First-principles data

| Formula | Functional | Remark | Heat of reaction, ΔH, at 298 K [kJ mol⁻¹] |
|---|---|---|---|
| gas-phase reaction SiH2Br2 → SiHBr2 + H | r2SCAN+rVV10//PBE0-D3(BJ) | not checked against measurements | 354.0 |